DFT results

Formula & Symmetry & Functional & Remark & Mixing energy relative to In2GaPBi2 and In2AlPBi2 in the I-4m2 structure [meV atom⁻¹] \\
\hline
ordered In2Al0.5Ga0.5PBi2 & C222 & PBEsol+D3 & doubtful: it includes the strain energy of another functional's geometry & 0.828 \\